Computed values

| Compound | Case | Theory | Remark | Result |
|---|---|---|---|---|
| the gas-phase dissociative electron attachment e⁻ + Mg(OH)(OEt) → Mg(OH) + OEt⁻ | - | ωB97M-V//ωB97X-D3(BJ) | not checked against measurements | Eth (thermochemical, 0 K) 2.49 eV |
| Gd-doped antipolar orthorhombic Pbca ZrO2 with 6.25% Gd on the cation sites and 1.56% charge-compensating O vacancies on the O sites | epitaxially strained to the (111) plane of the polar phase at 0% biaxial strain, in its own lowest-energy orientation, single Zr30Gd2O63 SQS | GGA-PBEsol | not checked against measurements; 4f levels left out | theoretical energy band gap (counting any defect levels) 3.44 eV |
| R3m InGaZnO4 with 25% of the Zn atoms replaced by Zr (3.1×10²¹ cm⁻³) | crystal with separate Ga and Zn layers, neutral dopants in a periodic supercell, undoped r2SCAN lattice parameters, without SOC | HSE06 on r²SCAN geometries | this method missed its lab check | theoretical energy gap change of the dopant-free host with an equal number of excess electrons in a homogeneous neutralizing background -0.433 eV; optical band gap widening (undoped host, same electron concentration, jellium background) 2.531 eV; electron optical mass in the jellium-doped pure host at equal carrier density 0.707 mₑ; unscreened plasma energy ħω_p of the undoped host at the same electron density in jellium 3.46 eV |
| clean (0001) facet of α-phase Al2O3 | ordered monolayer of the phosphonic acid C12H24F3O3P (R-PO(OH)2 → RPO3H* + H*, R = 12,12,12-trifluorododecyl, H* on a surface anion), packing density 3.83 molecules/nm², 3 per supercell | rev-vdW-DF2 | this kind of calculation missed its lab check; such changes were mostly too negative; includes a rearrangement of the surface | Φ_coated − Φ_uncoated (step in E_vac at zero band bending) 0.53 eV |
| abstraction reaction RuCl4 + H → RuCl3 + HCl in the gas phase | - | ωB97X-D3(BJ) | a ground state's spin is unsure | entropy change of the reaction at 298 K and 1 bar 63.2 J/(mol K); zero-point energy correction to the reaction enthalpy 13.6 kJ/mol |
| bond scission in adsorbed AlH3(N(CH3)3) yielding the adsorbates AlH3 and N(CH3)3 on the Mo(110) facet | - | optB88-vdW//rev-vdW-DF2 | this method puts whole depositions too far uphill | ΔE_rxn (species adsorbed separately) 0.53 eV |
| gallium-doped Hf0.5Zr0.5O2 in the polar Pca2_1 phase, Ga on 12.5% of cation sites with compensating V_O on 3.12% of O sites | (111) thin film under +2% epitaxial strain, equal biaxial, one Hf14Zr14Ga4O62 SQS supercell, single-domain, Cartesian 1 along the longest lattice vector of the polar cell, 3 along +P with fluorite as the zero of polarization | GGA-PBEsol | not checked against measurements; the polar phase is strongly distorted | piezoelectric stress coefficient e33 -1.54 C/m²; piezoelectric stress coefficient e31 -1.75 C/m²; piezoelectric stress coefficient e32 -1.69 C/m²; piezoelectric stress coefficient e15 -0.21 C/m²; piezoelectric stress coefficient e24 0.90 C/m² |
| gaseous Ni(OH)(acac) | name: (acetylacetonato)(hydroxo)nickel | ωB97M-V//ωB97X-D3(BJ) | - | ground-state 2S + 1 value 3 |